cesium beryllium titanium oxide Cs2BeTiO4 [#216], wavelength: 1064; crystal optics for second-harmonic generation (r2SCAN's bands, shifted to HSE06's gap); birefringence at 1064 nm 0.000
kawazulite (Bi2Te2Se); rev-vdW-DF2; volume 33 Å³/atom
KI [P63/mmc]; r2SCAN, of the electrons alone, at long wavelengths; refractive index 1.516; birefringence 0.051; vs experiment: KI (cubic, Fm-3m): refractive index 1.7184 (at 405 nm)
α-PdCl2; HSE06 hybrid DFT; calculated band gap 2.3 eV
SnGeTe2 [#160]; r2SCAN+rVV10; hole mass in the heaviest direction 0.28 mₑ; holes' distance to the next band at their edge 0.81 eV; electrons' least distance to the next band, among the states near their edge 0.06 eV; holes' least distance to the next band, among the states near their edge 0.69 eV; mean mass of the heavier carrier 0.20 mₑ
Rb2TeSe2 [#36]; HSE06 hybrid DFT; calculated band gap 1.5 eV
lithium aluminum oxide LiAlO2 [#166], element: Li; PET-MAD, harmonic (on a structure that the potential relaxed and DFT didn't); lowest optical phonon at Γ (negative if imaginary) by a learned potential 263 cm⁻¹; highest phonon at Γ without the LO shift by a learned potential 733 cm⁻¹; lowest phonon among the waves that double the cell (negative if imaginary) by a learned potential 117 cm⁻¹; most imaginary phonon (negative, or 0 if there is none) by a learned potential 0 cm⁻¹; top of the phonon spectrum by a learned potential 871 cm⁻¹; mean phonon frequency by a learned potential 459 cm⁻¹
Bi2AuGeSe5 [#10]; derived from perturbation theory for the dielectric response (r2SCAN); largest principal refractive index 4.81; mean Born charge of Ge 4.90 e
Zn2AlPS2 [Imm2]; r2SCAN+rVV10; hole mass in the heaviest direction 7.97 mₑ; holes' distance to the next band at their edge 0.12 eV; least vertical distance from the electrons' band to the next, near its edge 0.81 eV; holes' least distance to the next band, among the states near their edge 0.06 eV
Sr2AlHO3 [I4mm]; an optimally tuned hybrid (PBE-based, with a spin-orbit correction); calculated excess of the least direct gap over the band gap, by the optimally tuned hybrid 0.71 eV
thorium germanide Th2Ge [#140]; r2SCAN with the coupling to phonons; Sommerfeld coefficient γ in r2SCAN 5.40 mJ/(mol K²)
lithium nickel silicide Li2NiSi2 [#141]; r2SCAN meta-GGA; volume 13 Å³/atom
potassium iron zinc arsenide KFeZnAs2 [#119]; r2SCAN meta-GGA; density 4.55 g/cm³; cohesive energy 2.98 eV/atom
Co-Cu-Be-Al compound Co3Cu2Be2Al2 [#107]; r2SCAN meta-GGA; volume 10 Å³/atom
Sb2Te3 [#164]; HSE06 hybrid DFT; calculated band gap 0.6 eV; vs experiment: Sb2Te3 (phase not stated): band gap 0.3 eV (thermal gap, slowly crystallized samples; zero gap also reported)
titanium boride Ti2B3 [#63]; DFT (PBEsol); density 4.65 g/cm³; states at Fermi level 0.29 per eV per atom
Ac-Pd-Pb compound AcPd2Pb [#225]; r2SCAN meta-GGA; net magnetic moment 0.0 μB/atom
calcium tin iodide CaSnI4 [#25]; r2SCAN, averaged at 300 K; mean hole mass 0.62 mₑ
HeCa2Si [#225]; HSE06 hybrid DFT; net magnetic moment 0.0 μB/atom
zinc nickel manganese oxide ZnNi2MnO6 [#146]; r2SCAN+U; volume 9 Å³/atom
ZrO(ClO2)2 [#5]; HSE06, on the structure from r2SCAN, of the electrons alone, at long wavelengths; birefringence in HSE06 0.361; refractive index in HSE06 1.728
cesium gallium iodide CsGaI4 [#23]; r2SCAN meta-GGA; electronic permittivity by r2SCAN 3.35
lutetium rhenium carbide LuReC2 [#194]; r2SCAN, from the Fermi surface; mean plasma frequency 2.57 eV
LiSiON [#62]; r2SCAN meta-GGA; net magnetic moment 0.0 μB/atom
Rb3PO4 [#198]; r2SCAN meta-GGA; density 3.90 g/cm³; energy above competing phases 18 meV/atom; cohesive energy 4.46 eV/atom
Pr-Pd-Hg-Tl compound PrPd2Hg4Tl3 [#38]; DFT (PBEsol); mean linear thermal expansion at 300 K in the full quasi-harmonic approximation by PBEsol 29.1 10⁻⁶/K; share of the positive part of the expansion at 300 K that modes with a negative Grüneisen parameter cancel, by PBEsol 0.0 %
ThZrN2S [#156]; r2SCAN meta-GGA; density 7.47 g/cm³; energy above competing phases 99 meV/atom; cohesive energy 6.86 eV/atom
Bi2O2(CN2) [#64]; r2SCAN+rVV10 (remark: without LO-TO splitting); highest zone-center phonon frequency 1982 cm-1
La-Ni-Ir-Al compound LaNiIrAl5 [#44]; r2SCAN meta-GGA; net magnetic moment 0.0 μB/atom
h-ScRuSi; r2SCAN meta-GGA; density 6.28 g/cm³; energy above competing phases -103 meV/atom; cohesive energy 5.97 eV/atom; states at Fermi level 0.21 per eV per atom
thallium copper zirconium sulfide TlCuZrS3 [#63]; HSE06 hybrid DFT; volume 22 Å³/atom
H3OF [#9]; r2SCAN+rVV10; energy above competing phases 28 meV/atom